Calculated properties

With DFT (PBEsol), we obtain for Sb2SeO6 [#68] a calculated band gap of 1.32 eV.

Calculations on As2S3 [P21/m] with r²SCANh yield a calculated band gap of 1.08 eV. As measured, As2S3 (phase not stated) has a band gap of 2.44 eV.

Calculations on Sr2SeI2 [#166] (lattice parameters set to Sr2TeI2 values) with LDA (VWN) yield a calculated band gap of 2.91 eV.

Calculations on BaLaNO [#160] (-0.8% biaxial strain parallel to (0001)) with mTASK yield a calculated band gap of 2.14 eV.

With M06-2X, we obtain for BeCdHgSe3 [#156] a calculated band gap of 3.73 eV.

Calculations on V3HgN2 [#194] with r2SCAN meta-GGA yield a calculated band gap of 0.00 eV.

Calculations on InAl6P2As5 [#44] with LAK yield a calculated band gap of 1.99 eV.

Calculations on FeMnSe3 [#11] with HSE06 hybrid DFT yield a calculated band gap of 0.00 eV.

Calculations on CuSnSi2O6 [#148] with EV93 yield a calculated band gap of 0.00 eV.

Calculations on In5AlP4Sb2 [Cm] with HSE06 hybrid DFT yield a calculated band gap of 0.45 eV.

With MS-B86bl, we obtain for Pt5Al [#65] a calculated band gap of 0.00 eV.

With HISS, we obtain for La4Zn4Mg3In [#6] (lattice parameters set to La4Zn4Al3In values) a calculated band gap of 0.00 eV.

Calculations on Mg4PbSiO8 [#156] with DD-r²SCANH yield a calculated band gap of 5.07 eV.

Calculations on PbF4 [C2/c] with LC-ωPBE yield a calculated band gap of 8.15 eV.

Calculations on TiTaCo5Pt [#25] with HSEsol yield a calculated band gap of 0.00 eV.

Calculations on Zr5WZn2 [#139] (lattice parameters set to Ti5WZn2 values) with HSE06 hybrid DFT yield a calculated band gap of 0.00 eV.